Computed values

At the DD-PBE0 on HSE06 geometries level, beryllium substituting for aluminum neighboring hafnium substituting for aluminum in 2H-AlN (charge -1, spin 1/2, about C1 symmetry, nucleus: Al with 4 N at 1.87 to 1.90 Å, 3.35 Å from the atom with the most spin) (remark: the isotropic part lacks core polarization) shows a ²⁷Al isotropic hyperfine coupling constant of 41.5 MHz and a ²⁷Al anisotropic hyperfine constant b (A∥ = a + 2b) of 2.10 MHz.